La6Sn3O2 [I4/mmm], (101) surface, 14.3 Å film by r²SCAN+D3(BJ) → density of states within about 0.2 eV of the Fermi level 0.693 states/eV per atom
monoclinic AgZnInSe₃ [#8], (0 1 0) face, 4.1 Å thin film by DFT (PBEsol) → ionization energy 5.46 eV